Computed values

At the RPBE level, Hf3Zr3N4O6 in Cm, no. 8 (+3% strain along [010], no Poisson relaxation) shows a theoretical Eg (direct) of 3.008 eV.